Simulation summary

amorphous form of InGaZnO4, O atom (bonded to 2 In and 1 Zn; 2.81 Å from the defect) at an O vacancy holding one H (charge -1; as H on metal; the missing O was bonded to 1 In, 1 Ga and 1 Zn; nearest metals Zn at 2.0 Å, In at 2.1 Å, Ga at 2.2 Å, Ga at 2.6 Å and Ga at 2.9 Å) | HSE06 on r2SCAN geometries (remark: such values missed their lab check; a learned potential made the glass; it may ionize in a larger cell; metals trap two of the electrons, and in HSE06 such forms are almost never as stable as charge +1) | quadrupole coupling C_Q of ¹⁷O: 5.69 MHz
clean W(110) surface, C atom (bonded to H and 2 C, and to W of the surface; C-C 1.43 to 1.46 Å, C-surface W 2.52 Å; one of 3 alike) of intact adsorbed benzene, adsorbate coverage of 0.88 per nm² | PBEsol ΔSCF on r2SCAN+rVV10 geometries (remark: not checked against measurements) | core-level C 1s binding-energy shift (relative to C bonded to H and 2 C in gaseous C6H6, after adding the adsorbate-free surface's work function): -0.87 eV